DFT results

| compound | symmetry | system | method | remark | result |
|---|---|---|---|---|---|
| Rb2ThPbSeS3 | Pm, monoclinic | at the lattice parameters of K2ThPbSeS3 | r2SCAN | without LO-TO splitting | top optical phonon 281 cm-1 |
| intermetallic W2CoRu5 | I4/mmm, tetragonal | - | r2SCAN | - | volume 14 Å³/atom |
| intermetallic GaAg3 | Pm-3m, cubic | - | r2SCAN | - | density 9.649 g/cm³; mean distance to the nearest neighbour 2.882 Å; lattice constant a 4.075 Å; mean distance from the Ga site to its 12 nearest neighbours 2.882 Å |
| In2NAs | P3m1, trigonal | ε_biax = +3% in the (10-10) plane, all other strains zero | r2SCAN | doubtful | phonon-limited resistivity at 300 K 61 μΩ cm |
| SrLa2Cu | P4mm | on the lattice of SrLa2Ag | PBEsol | - | mean distance to the nearest neighbour 3.275 Å; mean distance from the Cu site to its 8 nearest neighbours 3.208 Å |
| calcium ruthenium boride (CaRu3B2) | P6/mmm, hexagonal | - | PBEsol | - | energy of formation -0.3 eV/atom |
| ordered Ga0.25Sc0.75N | C2/m, monoclinic | - | MACE-MPA-0 (machine-learned potential) | - | volume 11 Å³/atom |
| K2O | Pnma | - | PBEsol | - | mean electron mass 0.37 m_e |
| rubidium technetium fluoride (RbTcF6) | Fm-3m, cubic | under biaxial strain of +2% in the (110) plane | r2SCAN | - | density 2.369 g/cm³; mean distance to the nearest neighbour 1.991 Å; shortest distance from Rb to its first shell of neighbours 2.800 Å; longest distance from Rb to its first shell of neighbours 2.896 Å; strain normal to the (110) plane -2.118 % |
| SrMgAsCl | R3m, rhombohedral | - | r2SCAN | - | energy of formation -1.6 eV/atom |
| cubic ReO3 | Pm-3m | - | r2SCAN | - | electron-phonon coupling constant λ 0.232; electrons' mean free path at 300 K 22.93 nm |
| In3AlN3P | P3m1, trigonal | - | PBEsol | - | density of states within about 0.2 eV of the Fermi level 0.096 states/eV per atom |
| strontium gallium phosphide (SrGaP) | P3m1, trigonal | - | BEEF-vdW | without LO-TO splitting | top optical phonon 241 cm-1 |
| calcium lead sulfide (CaPbS2) | R-3m, rhombohedral | - | r2SCAN | - | lattice constant a 4.117 Å; lattice constant c 20.46 Å; density 5.165 g/cm³; mean distance to the nearest neighbour 2.894 Å; mean distance from Ca to its 6 nearest neighbours 2.862 Å |
| barium strontium tin oxide (BaSr2SnO) | P4/mmm, tetragonal | - | MS0 | - | energy of formation -1.6 eV/atom |
| niobium boride (NbB4) | P6_3/mmc, hexagonal | - | PET-OMAD-S (machine-learned potential) | - | bulk modulus 231 GPa |